Calculated properties

RPBE//rev-vdW-DF2 gives Si₂H₆(a) + Cl(a) → SiH₃SiH₂(a) + HCl(a) on NiSi₂(111) (Si-terminated) an activation barrier with respect to the separately adsorbed reactants of 1.54 eV.
PBEsol gives a 4-atom Nb cluster on monolayer h-BN (unreacted with the surface) (remark: the same calculation in r2SCAN+rVV10 missed its lab check) an energy of the heaped or upright form less the flat-lying form of 0.44 eV.
RPBE gives a Ge substitutional (Ge_Ru) in hcp Ru (remark: the same calculation in PBEsol missed its lab check) a P_min, lowest principal value of the elastic dipole tensor P_ij (P > 0 for expansion) of 1.2 eV, a middle principal value of the elastic dipole tensor P_ij (positive = expands the crystal) of 1.2 eV and a maximum eigenvalue of the elastic dipole tensor P_ij (positive = expansive) of 3.9 eV.
RPBE predicts that substitutional Si on the Ru sublattice paired with a single Ru vacancy in RuSi (Pm3̄m, cubic) (remark: not checked against measurements; may depend on the cell's size) has a pair binding energy (Ru vacancy and Si on Ru's site, positive if bound) of 0.36 eV.
PBE0-D3(BJ)/SMD//B3LYP-D4 gives the aqueous cleavage of the Si-O bond of SiF3-OSi(OH)3 (a cluster model of SiO2) by HCl (3 further explicit waters, etchant at 1 mol/L, its parts already together, associative path) (remark: this method missed its lab check; in ωB97M-V/SMD it lies below a neighboring minimum, so is no barrier from that side) a Gibbs free energy of the second transition state (H transfer) relative to the separated reactants at 25 °C of 58.6 kJ/mol.
rev-vdW-DF2 predicts that CF3COOH adsorbed on bare C54-TiSi2(001) (coverage 0.64 per nm², intact) (remark: the thin slab distorts; the surface is metastable, as it has a lower form) has a shortest O-Ti bond length between adsorbate and surface of 2.20 Å.
B2GP-PLYP-D3(BJ)//ωB97X-D3(BJ) gives the gas-phase dissociative ionization e⁻ + GeHI → GeI + H⁺ + 2 e⁻ (remark: not checked against measurements) a thermodynamic energy threshold E_thr at 0 K of 16.23 eV.
rev-vdW-DF2//r2SCAN+rVV10 gives the reaction Zn(HCOO)* + HCOOH(g) → Zn(HCOO)2* + H* (on O) at a top Zn atom (originally bonded to 3 O) on bare wurtzite ZnO(10-10) (1.34 nm² cell) (remark: not checked against measurements; a state may be metastable) a ΔE of ligand uptake of -1.44 eV.
a mean-field microkinetic model on RPBE//rev-vdW-DF2 (worse than guessing on published processes) gives AB-type thermal ALD of Mo on the Mo(321) substrate (A = Mo(N(CH₃)₂)4, B = H₂O) (doses: 10 Pa for 2 s then 100 Pa for 10 s, with 5 s purges) (remark: this model missed its lab check; every site acts as a step edge in the model; the model has no sink for the precursor's carbon, so any that stays limits growth; saturation is unsure, as dense layers rebuild the surface; no growth of Mo, with solid Mo2C favoured; that may be false, as this functional puts deposition too far uphill) a net growth per cycle of molybdenum at a deposition temperature of 100 °C of 0.00 atoms/nm² and a net growth per cycle of molybdenum at a deposition temperature of 200 °C of 0.00 atoms/nm².
ωB97M-V//ωB97X-D3(BJ) predicts that gaseous GaHMe2 (name: hydridodimethylgallium) has a C 2p contribution to the orbital from which the electron is removed in vertical ionisation of 76 %, a Ga 4p contribution to the orbital from which the electron is removed in vertical ionisation of 11 %, a H 1s contribution to the orbital from which the electron is removed in vertical ionisation of 6 % and an RMS radius of the orbital vacated by vertical ionization of 1.9 Å.
rev-vdW-DF2 gives CHNH on Al/Ni-terminated NiAl(110) a Bader net charge Q_ads of -1.12 e, a ΔWF on adsorption, 0.94 nm² per adsorbate of -0.56 eV and a highest harmonic wavenumber of the adsorbate of 3326 cm^-1.
r2SCAN gives a Zn atom (neighbours O at 1.88, 1.90, 2.03 and 2.07 Å; nearest metal Zn at 2.86 Å; 2.54 Å from the defect) at an O vacancy (charge +1; the missing O was bonded to 2 Ga and 2 Zn; nearest metals Ga at 1.8 Å, Zn at 2.1 Å, Ga at 2.4 Å, Zn at 2.5 Å and Ga at 3.4 Å) in amorphous gallium zinc oxide with an atomic Ga:Zn ratio of 2:1 (remark: a learned potential made the glass; this form is never the stable one in HSE06) a s-orbital spin population in the atom's PAW sphere of -0.002 electrons, a p-orbital spin population in the atom's PAW sphere of -0.001 electrons and a d component of the site-projected spin magnetisation (PAW sphere) of 0.005 electrons.